Relaxed structures from a DFT study of O on N's site at the threading edge (a-type) dislocation in GaN (P63mc)

They can include metastable forms and reference structures, such as a clean host or a free molecule. Learned potentials proposed many of the starting structures, and made any amorphous part.

The defect in the dipole's cell (Ga340N339O, charge +1), relaxed in r2SCAN:
680
Lattice="27.1075 0 -0.0001 1.6682 27.6389 -0.0003 0 0 10.3674" pbc="T T T"
Ga 19.481 0.194 0.001
Ga 22.84 0.233 0.001
Ga 16.119 0.285 0.001
Ga 26.239 0.382 0
Ga 12.716 0.483 0.001
Ga 2.541 0.556 0
Ga 5.942 0.696 -0.001
Ga 9.313 0.669 0
Ga 23.879 19.736 0.001
Ga 18.436 19.759 0.003
Ga 26.88 19.943 0
Ga 15.433 19.966 0
Ga 2.877 20.088 0
Ga 12.338 20.104 0
Ga 21.127 22.335 0.044
Ga 24.73 22.535 0.004
Ga 17.556 22.57 0.006
Ga 28.118 22.725 0
Ga 14.187 22.768 0.001
Ga 10.89 22.881 -0.001
Ga 19.434 25.135 0.009
Ga 22.848 25.11 0.009
Ga 16.006 25.347 0.004
Ga 26.283 25.285 0.004
Ga 2.578 25.461 0.001
Ga 12.62 25.535 0.001
Ga 5.946 25.591 -0.001
Ga 9.281 25.62 0
O 21.16 19.312 1.828
N 18.025 8.425 1.945
N 21.158 8.379 1.944
N 24.296 8.429 1.944
N 14.93 8.563 1.944
N 27.402 8.574 1.942
N 3.316 8.801 1.932
N 11.913 8.778 1.935
N 6.133 9.198 1.883
N 9.095 9.176 1.886
N 19.625 11.171 1.936
N 22.693 11.171 1.936
N 16.586 11.307 1.938
N 25.737 11.306 1.936
N 1.623 11.54 1.935
N 13.598 11.532 1.936
N 4.559 11.833 1.919
N 10.667 11.819 1.92
N 7.617 11.945 1.914
N 21.158 13.912 1.925
N 18.146 14.031 1.93
N 24.174 14.021 1.929
N 15.179 14.292 1.938
N 27.143 14.287 1.936
N 3.017 14.528 1.932
N 12.203 14.525 1.933
N 6.07 14.663 1.929
N 9.158 14.661 1.93
N 19.683 16.706 1.916
N 22.633 16.692 1.914
N 16.763 17.046 1.939
N 25.554 17.029 1.937
N 1.449 17.248 1.938
N 13.765 17.258 1.94
N 4.51 17.387 1.938
N 7.613 17.435 1.938
N 10.712 17.392 1.939
N 18.472 19.779 1.94
N 23.841 19.759 1.937
N 15.438 19.979 1.942
N 26.874 19.954 1.94
N 2.874 20.089 1.945
N 12.34 20.108 1.946
N 6.029 20.167 1.945
N 9.194 20.175 1.946
N 16.128 0.25 1.969
N 19.482 0.164 1.968
N 22.833 0.197 1.967
N 26.234 0.344 1.963
N 12.724 0.448 1.968
N 2.537 0.519 1.964
N 9.317 0.645 1.971
N 5.942 0.671 1.97
N 17.841 2.914 1.961
N 21.153 2.886 1.96
N 24.482 2.945 1.96
N 14.501 3.03 1.963
N 0.75 3.084 1.96
N 11.097 3.234 1.968
N 4.169 3.273 1.966
N 7.635 3.446 1.98
N 19.528 5.622 1.954
N 22.787 5.629 1.953
N 16.265 5.695 1.956
N 26.067 5.715 1.955
N 12.963 5.848 1.961
N 2.286 5.878 1.959
N 9.56 6.121 1.972
N 5.703 6.152 1.97
N 21.136 22.254 2.008
N 17.557 22.54 1.971
N 24.734 22.507 1.969
N 14.186 22.748 1.961
N 28.12 22.7 1.959
N 4.329 22.834 1.956
N 7.614 22.893 1.956
N 10.89 22.865 1.957
N 19.446 25.093 1.98
N 22.84 25.068 1.979
N 26.278 25.247 1.967
N 16.014 25.312 1.969
N 2.574 25.426 1.962
N 12.625 25.508 1.965
N 5.943 25.564 1.962
N 9.282 25.597 1.964
Ga 19.49 2.02 2.591
Ga 22.826 2.05 2.591
Ga 16.149 2.106 2.591
Ga 26.199 2.184 2.591
Ga 12.76 2.297 2.594
Ga 2.496 2.36 2.593
Ga 5.927 2.532 2.597
Ga 9.335 2.507 2.597
Ga 21.157 4.73 2.589
Ga 17.879 4.759 2.589
Ga 24.446 4.786 2.588
Ga 0.662 4.92 2.589
Ga 14.578 4.874 2.589
Ga 4.057 5.112 2.593
Ga 11.203 5.076 2.594
Ga 7.644 5.313 2.633
Ga 16.429 7.534 2.59
Ga 19.576 7.461 2.59
Ga 22.743 7.468 2.589
Ga 25.899 7.551 2.589
Ga 1.901 7.7 2.59
Ga 13.33 7.675 2.591
Ga 4.911 7.913 2.589
Ga 10.318 7.89 2.591
Ga 21.159 10.207 2.589
Ga 18.066 10.256 2.59
Ga 24.255 10.26 2.589
Ga 15.019 10.402 2.589
Ga 27.31 10.411 2.588
Ga 3.196 10.64 2.583
Ga 12.029 10.622 2.584
Ga 6.113 10.986 2.582
Ga 9.113 10.971 2.583
Ga 19.62 12.986 2.588
Ga 22.695 12.984 2.588
Ga 16.586 13.135 2.587
Ga 25.736 13.133 2.587
Ga 1.606 13.381 2.584
Ga 13.613 13.376 2.585
Ga 4.579 13.643 2.585
Ga 10.644 13.633 2.586
Ga 7.614 13.743 2.585
Ga 21.155 15.699 2.591
Ga 18.12 15.838 2.585
Ga 24.196 15.826 2.585
Ga 15.187 16.135 2.587
Ga 27.134 16.127 2.586
Ga 3.021 16.353 2.587
Ga 12.198 16.353 2.588
Ga 6.074 16.48 2.587
Ga 9.151 16.48 2.587
Ga 19.663 18.472 2.586
Ga 22.65 18.455 2.586
Ga 16.856 18.89 2.591
Ga 25.456 18.869 2.589
Ga 1.369 19.08 2.589
Ga 13.842 19.092 2.59
Ga 4.474 19.215 2.588
Ga 10.747 19.221 2.588
Ga 7.613 19.263 2.587
Ga 19.173 21.529 2.601
Ga 23.119 21.504 2.603
Ga 15.788 21.788 2.589
Ga 26.51 21.757 2.588
Ga 2.714 21.913 2.587
Ga 12.498 21.935 2.588
Ga 5.987 21.997 2.587
Ga 9.241 22.006 2.588
Ga 21.139 24.162 2.594
Ga 24.612 24.344 2.594
Ga 17.671 24.382 2.594
Ga 28.028 24.529 2.591
Ga 14.269 24.585 2.592
Ga 4.29 24.668 2.59
Ga 7.618 24.731 2.59
Ga 10.93 24.703 2.59
Ga 22.828 26.942 2.593
Ga 19.46 26.968 2.593
Ga 26.236 27.09 2.592
Ga 16.052 27.161 2.593
Ga 2.538 27.263 2.592
Ga 5.934 27.409 2.592
Ga 9.29 27.447 2.592
Ga 12.65 27.357 2.593
Ga 7.608 8.459 2.713
N 21.158 4.745 4.546
N 17.882 4.773 4.548
N 24.443 4.805 4.546
N 0.655 4.942 4.547
N 14.584 4.892 4.55
N 16.437 7.53 4.535
N 19.579 7.464 4.537
N 22.741 7.472 4.536
N 25.891 7.551 4.533
N 1.881 7.69 4.528
N 13.349 7.663 4.531
N 4.874 7.887 4.517
N 10.352 7.862 4.521
N 7.605 8.161 4.506
N 18.062 10.248 4.531
N 21.159 10.204 4.531
N 24.258 10.254 4.53
N 15.013 10.384 4.53
N 27.315 10.396 4.528
N 3.204 10.621 4.523
N 12.021 10.601 4.526
N 6.127 10.944 4.5
N 9.098 10.926 4.502
N 19.614 12.98 4.524
N 22.7 12.979 4.524
N 16.573 13.118 4.526
N 25.749 13.117 4.524
N 1.621 13.36 4.527
N 13.598 13.353 4.528
N 4.593 13.62 4.518
N 10.629 13.609 4.52
N 7.613 13.723 4.515
N 21.154 15.697 4.515
N 18.11 15.827 4.516
N 24.206 15.815 4.514
N 15.179 16.112 4.53
N 27.142 16.106 4.528
N 3.03 16.337 4.528
N 12.188 16.334 4.529
N 6.078 16.468 4.526
N 9.147 16.466 4.527
N 19.696 18.478 4.48
N 22.618 18.459 4.478
N 25.446 18.845 4.527
N 16.867 18.865 4.53
N 1.364 19.068 4.536
N 13.847 19.078 4.537
N 4.473 19.21 4.536
N 10.749 19.214 4.537
N 7.613 19.26 4.536
N 2.704 21.924 4.55
N 5.985 22.008 4.547
N 9.244 22.015 4.547
N 19.491 2.039 4.555
N 16.148 2.129 4.556
N 22.828 2.074 4.553
N 26.199 2.215 4.552
N 12.758 2.326 4.559
N 2.496 2.393 4.557
N 9.332 2.53 4.567
N 5.928 2.556 4.567
N 4.051 5.138 4.557
N 11.208 5.1 4.558
N 7.64 5.325 4.591
N 19.207 21.522 4.578
N 23.078 21.495 4.577
N 15.809 21.792 4.559
N 26.487 21.764 4.558
N 12.507 21.943 4.551
N 21.138 24.186 4.573
N 17.673 24.404 4.564
N 24.606 24.367 4.563
N 14.272 24.606 4.558
N 28.023 24.556 4.555
N 4.289 24.692 4.553
N 10.932 24.722 4.554
N 7.619 24.75 4.553
N 19.457 26.99 4.563
N 22.83 26.964 4.562
N 26.236 27.121 4.557
N 16.049 27.19 4.56
N 2.539 27.296 4.555
N 5.936 27.437 4.558
N 12.648 27.382 4.56
N 9.29 27.47 4.559
Ga 19.481 0.195 5.185
Ga 22.84 0.233 5.184
Ga 16.119 0.286 5.185
Ga 26.24 0.383 5.184
Ga 12.716 0.483 5.184
Ga 2.541 0.556 5.184
Ga 5.942 0.696 5.183
Ga 9.313 0.669 5.184
Ga 17.84 2.937 5.181
Ga 21.155 2.909 5.181
Ga 24.486 2.973 5.18
Ga 0.751 3.117 5.18
Ga 14.497 3.059 5.18
Ga 4.17 3.309 5.179
Ga 11.094 3.267 5.18
Ga 7.634 3.458 5.182
Ga 19.529 5.632 5.178
Ga 22.787 5.641 5.177
Ga 16.268 5.704 5.176
Ga 26.065 5.728 5.175
Ga 2.281 5.891 5.17
Ga 12.968 5.857 5.171
Ga 9.556 6.146 5.168
Ga 5.706 6.181 5.167
Ga 18.025 8.416 5.18
Ga 21.158 8.373 5.179
Ga 24.297 8.422 5.179
Ga 14.932 8.546 5.18
Ga 27.4 8.559 5.178
Ga 3.309 8.778 5.176
Ga 11.919 8.754 5.178
Ga 6.163 9.141 5.154
Ga 9.061 9.117 5.156
Ga 19.62 11.155 5.181
Ga 22.698 11.155 5.181
Ga 16.574 11.284 5.18
Ga 25.75 11.285 5.179
Ga 1.636 11.515 5.175
Ga 13.584 11.505 5.176
Ga 4.58 11.803 5.171
Ga 10.645 11.788 5.172
Ga 7.616 11.919 5.169
Ga 21.157 13.889 5.184
Ga 18.127 14.004 5.181
Ga 24.192 13.995 5.181
Ga 15.157 14.262 5.178
Ga 27.166 14.259 5.177
Ga 3.037 14.504 5.177
Ga 12.182 14.5 5.178
Ga 6.078 14.646 5.176
Ga 9.149 14.644 5.177
Ga 19.66 16.668 5.183
Ga 22.656 16.654 5.182
Ga 16.74 17.016 5.181
Ga 25.577 17.001 5.181
Ga 1.464 17.228 5.182
Ga 13.75 17.236 5.182
Ga 4.519 17.375 5.181
Ga 7.613 17.427 5.18
Ga 10.703 17.379 5.181
Ga 23.865 19.737 5.187
Ga 18.448 19.759 5.188
Ga 26.873 19.942 5.186
Ga 15.439 19.965 5.187
Ga 2.874 20.087 5.183
Ga 12.341 20.104 5.184
Ga 6.03 20.169 5.182
Ga 9.194 20.175 5.182
Ga 21.126 22.338 5.236
Ga 24.731 22.538 5.201
Ga 17.555 22.572 5.2
Ga 28.119 22.725 5.186
Ga 14.186 22.768 5.186
Ga 4.33 22.854 5.183
Ga 7.614 22.909 5.182
Ga 10.89 22.881 5.183
Ga 19.434 25.136 5.192
Ga 22.849 25.111 5.192
Ga 16.005 25.348 5.189
Ga 26.284 25.287 5.189
Ga 2.579 25.461 5.185
Ga 12.62 25.535 5.185
Ga 5.946 25.591 5.183
Ga 9.281 25.62 5.184
Ga 21.163 19.201 5.34
N 26.234 0.344 7.147
N 2.537 0.519 7.148
N 17.84 2.916 7.145
N 21.153 2.887 7.144
N 24.483 2.946 7.143
N 14.5 3.032 7.147
N 0.75 3.084 7.144
N 4.169 3.273 7.15
N 19.528 5.623 7.138
N 22.787 5.63 7.137
N 16.265 5.696 7.14
N 26.068 5.716 7.138
N 12.963 5.848 7.144
N 2.286 5.878 7.142
N 18.025 8.425 7.128
N 21.158 8.379 7.128
N 24.296 8.43 7.127
N 14.93 8.562 7.127
N 27.402 8.574 7.125
N 3.317 8.8 7.116
N 11.913 8.778 7.119
N 6.133 9.197 7.067
N 9.095 9.176 7.07
N 19.625 11.173 7.12
N 22.693 11.172 7.12
N 16.586 11.306 7.121
N 25.738 11.305 7.12
N 1.624 11.539 7.118
N 13.597 11.531 7.12
N 4.559 11.832 7.102
N 10.667 11.819 7.104
N 7.617 11.944 7.098
N 21.158 13.917 7.112
N 18.143 14.031 7.115
N 24.177 14.021 7.113
N 15.176 14.289 7.121
N 27.147 14.284 7.12
N 3.019 14.527 7.115
N 12.202 14.524 7.117
N 6.07 14.662 7.113
N 9.158 14.661 7.113
N 19.673 16.712 7.101
N 22.645 16.695 7.098
N 16.753 17.041 7.123
N 25.565 17.023 7.121
N 1.454 17.247 7.122
N 13.761 17.257 7.123
N 4.512 17.387 7.122
N 7.613 17.435 7.122
N 10.71 17.392 7.122
N 21.165 19.467 7.135
N 18.42 19.777 7.117
N 23.896 19.754 7.114
N 15.423 19.977 7.127
N 26.89 19.952 7.125
N 2.88 20.089 7.127
N 12.335 20.109 7.129
N 6.031 20.168 7.129
N 9.193 20.175 7.129
N 14.188 22.747 7.146
N 28.117 22.699 7.144
N 4.329 22.834 7.14
N 7.614 22.893 7.14
N 10.89 22.865 7.141
N 2.573 25.426 7.146
N 12.625 25.508 7.149
N 5.943 25.564 7.146
N 9.282 25.597 7.148
N 19.482 0.168 7.152
N 22.835 0.201 7.15
N 16.125 0.254 7.152
N 12.723 0.449 7.151
N 9.317 0.645 7.154
N 5.942 0.671 7.154
N 11.097 3.234 7.151
N 7.635 3.446 7.164
N 9.56 6.121 7.155
N 5.703 6.152 7.154
N 21.133 22.311 7.191
N 17.565 22.539 7.162
N 24.721 22.502 7.162
N 19.442 25.106 7.163
N 22.842 25.081 7.162
N 26.276 25.247 7.152
N 16.015 25.312 7.154
Ga 22.624 18.489 7.748
Ga 19.49 2.022 7.775
Ga 16.148 2.108 7.775
Ga 22.828 2.052 7.774
Ga 26.199 2.184 7.775
Ga 12.76 2.297 7.777
Ga 2.496 2.36 7.777
Ga 5.927 2.532 7.78
Ga 9.335 2.507 7.781
Ga 21.158 4.731 7.773
Ga 17.878 4.76 7.773
Ga 24.446 4.787 7.772
Ga 0.662 4.92 7.772
Ga 14.578 4.875 7.773
Ga 4.057 5.112 7.777
Ga 11.203 5.076 7.778
Ga 7.644 5.313 7.816
Ga 16.429 7.534 7.774
Ga 19.576 7.462 7.773
Ga 22.743 7.468 7.773
Ga 25.899 7.552 7.773
Ga 1.901 7.7 7.773
Ga 13.33 7.675 7.775
Ga 4.911 7.913 7.772
Ga 10.318 7.889 7.774
Ga 21.159 10.209 7.773
Ga 18.066 10.257 7.773
Ga 24.255 10.261 7.773
Ga 15.018 10.402 7.772
Ga 27.31 10.411 7.771
Ga 3.196 10.639 7.767
Ga 12.029 10.622 7.768
Ga 6.113 10.985 7.766
Ga 9.113 10.97 7.767
Ga 19.62 12.989 7.771
Ga 22.696 12.988 7.771
Ga 16.585 13.135 7.77
Ga 25.738 13.132 7.77
Ga 1.608 13.38 7.768
Ga 13.611 13.375 7.768
Ga 4.58 13.642 7.769
Ga 10.643 13.632 7.77
Ga 7.614 13.743 7.769
Ga 21.155 15.714 7.765
Ga 18.12 15.844 7.767
Ga 24.198 15.83 7.766
Ga 15.182 16.132 7.77
Ga 27.139 16.124 7.769
Ga 3.024 16.352 7.771
Ga 12.195 16.352 7.772
Ga 6.075 16.48 7.771
Ga 9.15 16.479 7.771
Ga 19.693 18.511 7.75
Ga 16.845 18.885 7.773
Ga 25.469 18.863 7.772
Ga 1.377 19.08 7.772
Ga 13.834 19.092 7.773
Ga 4.477 19.215 7.771
Ga 10.744 19.221 7.772
Ga 7.613 19.263 7.771
Ga 19.212 21.499 7.762
Ga 23.068 21.465 7.76
Ga 15.796 21.784 7.768
Ga 26.5 21.753 7.767
Ga 2.712 21.912 7.769
Ga 12.499 21.935 7.771
Ga 5.987 21.998 7.77
Ga 9.241 22.006 7.771
Ga 21.138 24.186 7.777
Ga 24.605 24.339 7.775
Ga 17.675 24.379 7.776
Ga 28.026 24.528 7.774
Ga 14.271 24.584 7.775
Ga 4.29 24.668 7.773
Ga 7.618 24.731 7.773
Ga 10.93 24.703 7.774
Ga 22.83 26.948 7.776
Ga 19.457 26.974 7.776
Ga 26.235 27.09 7.776
Ga 16.052 27.161 7.776
Ga 2.537 27.263 7.776
Ga 5.934 27.409 7.775
Ga 9.29 27.447 7.776
Ga 12.65 27.357 7.776
Ga 7.608 8.458 7.897
N 19.491 2.039 9.739
N 16.148 2.129 9.74
N 22.828 2.074 9.738
N 26.199 2.214 9.736
N 12.759 2.325 9.742
N 2.496 2.393 9.74
N 21.158 4.745 9.73
N 17.882 4.773 9.731
N 24.443 4.805 9.73
N 0.655 4.942 9.731
N 14.584 4.891 9.733
N 4.05 5.138 9.74
N 11.208 5.1 9.742
N 16.437 7.53 9.719
N 19.579 7.464 9.72
N 22.741 7.472 9.72
N 25.891 7.551 9.717
N 1.881 7.69 9.712
N 13.349 7.663 9.715
N 4.873 7.886 9.701
N 10.352 7.862 9.704
N 7.605 8.161 9.689
N 18.062 10.248 9.714
N 21.159 10.204 9.714
N 24.259 10.253 9.713
N 15.012 10.384 9.714
N 27.316 10.395 9.712
N 3.204 10.621 9.707
N 12.02 10.601 9.71
N 6.127 10.944 9.684
N 9.097 10.926 9.686
N 19.614 12.979 9.708
N 22.701 12.978 9.707
N 16.571 13.117 9.709
N 25.751 13.115 9.708
N 1.622 13.36 9.71
N 13.597 13.353 9.712
N 4.594 13.62 9.702
N 10.629 13.608 9.703
N 7.613 13.723 9.698
N 21.154 15.696 9.695
N 18.108 15.825 9.701
N 24.21 15.811 9.699
N 15.177 16.112 9.714
N 27.144 16.106 9.713
N 3.031 16.337 9.712
N 12.188 16.334 9.713
N 6.078 16.468 9.71
N 9.147 16.466 9.711
N 22.654 18.443 9.674
N 19.663 18.466 9.677
N 25.455 18.845 9.717
N 16.859 18.865 9.719
N 1.368 19.068 9.721
N 13.843 19.078 9.722
N 4.474 19.21 9.72
N 10.748 19.214 9.721
N 7.613 19.26 9.72
N 15.81 21.791 9.741
N 26.484 21.763 9.74
N 2.704 21.924 9.733
N 12.508 21.943 9.734
N 5.985 22.008 9.73
N 9.244 22.015 9.731
N 17.677 24.402 9.748
N 24.602 24.364 9.746
N 14.273 24.606 9.741
N 28.023 24.556 9.739
N 4.289 24.692 9.737
N 10.932 24.722 9.738
N 7.619 24.75 9.736
N 19.457 26.99 9.748
N 22.83 26.964 9.747
N 26.235 27.12 9.74
N 16.05 27.189 9.743
N 2.538 27.296 9.739
N 5.936 27.437 9.741
N 12.648 27.382 9.743
N 9.291 27.47 9.743
N 9.332 2.53 9.751
N 5.928 2.556 9.75
N 7.64 5.325 9.775
N 19.223 21.505 9.755
N 23.054 21.473 9.753
N 21.137 24.187 9.763
Ga 6.163 9.141 10.338
Ga 9.061 9.117 10.34
Ga 17.84 2.937 10.365
Ga 21.155 2.909 10.364
Ga 24.485 2.973 10.364
Ga 0.751 3.116 10.363
Ga 14.497 3.059 10.364
Ga 4.17 3.309 10.363
Ga 11.094 3.267 10.364
Ga 7.634 3.458 10.365
Ga 19.529 5.632 10.362
Ga 22.787 5.641 10.361
Ga 16.268 5.704 10.36
Ga 26.065 5.728 10.358
Ga 2.281 5.89 10.353
Ga 12.968 5.857 10.355
Ga 9.556 6.145 10.352
Ga 5.706 6.181 10.351
Ga 18.025 8.415 10.363
Ga 21.158 8.373 10.363
Ga 24.297 8.422 10.362
Ga 14.932 8.546 10.363
Ga 27.4 8.559 10.362
Ga 3.309 8.778 10.36
Ga 11.919 8.754 10.362
Ga 19.62 11.154 10.364
Ga 22.698 11.154 10.364
Ga 16.573 11.284 10.363
Ga 25.751 11.284 10.363
Ga 1.636 11.514 10.359
Ga 13.584 11.505 10.36
Ga 4.58 11.803 10.355
Ga 10.645 11.788 10.356
Ga 7.616 11.918 10.353
Ga 21.157 13.887 10.363
Ga 18.125 14.002 10.363
Ga 24.194 13.992 10.363
Ga 15.156 14.262 10.361
Ga 27.166 14.258 10.36
Ga 3.038 14.504 10.361
Ga 12.182 14.499 10.362
Ga 6.078 14.646 10.36
Ga 9.149 14.644 10.36
Ga 22.657 16.643 10.363
Ga 19.66 16.659 10.364
Ga 16.738 17.015 10.364
Ga 25.579 16.999 10.363
Ga 1.465 17.227 10.365
Ga 13.749 17.235 10.366
Ga 4.519 17.375 10.365
Ga 7.613 17.427 10.364
Ga 10.703 17.379 10.365
Ga 21.166 19.235 10.366
Ga 6.03 20.17 10.366
Ga 9.194 20.176 10.366
Ga 4.33 22.854 10.366
Ga 7.614 22.909 10.366
